When Ru on a lattice site in fcc cobalt metal (dopant: Ru, 12.5%) is calculated with DFT (PBE) (remark: doubtful), the change in volume per atom is 4.508 %.
We ran DFT (PBE) on Cd replacing Au in rhombohedral AuAg [R-3m, #166] (dopant: Cd, 25%) (remark: doubtful) and found that its change in volume per atom is 1.736 %.
We ran r2SCAN+D3(BJ) on Al replacing Hg in cinnabar (mercuric sulfide) (dopant: Al, 16.7%) (remark: doubtful) and found that its change in volume per atom is -12.11 %.
We ran DFT (PBE) on Fe on a lattice site in α-chromium metal (site fraction 1/32) (remark: doubtful) and found that its change in volume per atom is -0.108 %.
When Al replacing Ir in pyrite iridium dioxide (dopant: Al, 25%) is calculated with r2SCAN meta-GGA (remark: doubtful), the change in volume per atom is -3.686 %.
We ran DFT (PBE) on Ag substituting for Si in HfSiO4 [F-43m] (1 in 4) (remark: doubtful) and found that its change in volume per atom is -2.895 %.
We ran r2SCAN meta-GGA on Se replacing S in cubic Li3NbS4 [P-43m, #215] (site fraction 1/16) (remark: doubtful) and found that its change in volume per atom is 0.189 %.